bare TiN(100), surface Ti atom (bonded to 5 N, and to O of the adsorbate; level with the adsorbate-free surface's top heavy atom; one of 3 alike) beside the adsorbed product of the step Ti(OiPr)4 → Ti(OiPr)3* + OiPr*, coverage 0.86 per nm² | r2SCAN ΔSCF on r2SCAN+rVV10 geometries (remark: its lab check passed, but had no case like this; not fully relaxed in its magnetic state; the product may have lower forms) | core-level Ti 2p3/2 binding-energy shift (relative to the substrate's own line): 0.24 eV | initial-state part of the Ti 2p3/2 shift (relative to the substrate's own line): 0.30 eV | final-state (screening) part of the Ti 2p3/2 shift (relative to the substrate's own line): -0.06 eV